Simulation summary

Task: estimate the r2SCAN result for a threefold-coordinated C atom (Si_3≡C•) near the interface of SiO2 on polar 4H-SiC faces (0.9 Å into the 4H-SiC from interface 2, the C face, (000-1), of 4H-SiC against SiO2) (remark: one site in one model; the same calculation in HSE06 failed its lab check).
Answer: transition level above valence band of 4H-SiC (0/-1) 1.49 eV